Simulation summary

compound	system	method	remark	result
clean monoclinic ZrO2(-111)	ordered monolayer of the carboxylic acid C7H5F9O2 (R-COOH → RCOO* + H*, R = 1H,1H,2H,2H-perfluorohexyl, H* on a surface anion)	rev-vdW-DF2	not checked against measurements; a small difference, which magnifies errors	ΔE_rxn per additional molecule for a coverage change from 2.25 to 3.38 nm⁻² (exothermic if negative) -2.0 eV
clean monoclinic HfO2(001)	ordered monolayer of the alcohol C10H5F17O (R-OH → RO* + H*, R = 1H,1H,2H,2H-perfluorodecyl, H* on a surface anion)	BEEF-vdW on rev-vdW-DF2 geometries	not checked against measurements; the surface may rebuild to a lower form; a small difference, which magnifies errors; at one density or more, the reference surface relaxed to a lower form	ΔE_rxn per additional molecule for a coverage change from 1.90 to 2.53 nm⁻² (exothermic if negative) -1.3 eV
bare MgO(100) surface	ordered monolayer of the amine C6H7N (R-NH2 → RNH2*, R = phenyl)	rev-vdW-DF2	not checked against measurements; a small difference, which magnifies errors	ΔE_rxn per additional molecule for a coverage change from 3.25 to 3.79 nm⁻² (exothermic if negative) -0.8 eV
clean rutile TiO2 (110) surface	ordered monolayer of the phosphonic acid C2H7O3P (R-PO(OH)2 → RPO3H* + H*, R = ethyl, H* on a surface anion)	optB88-vdW on rev-vdW-DF2 geometries	not checked against measurements; sensitive to the slab's thickness; a small difference, which magnifies errors; at one density or more, protons moved, so the layer isn't quite the equation's product	ΔE_rxn per additional molecule for a coverage change from 2.61 to 3.49 nm⁻² (exothermic if negative) -2.1 eV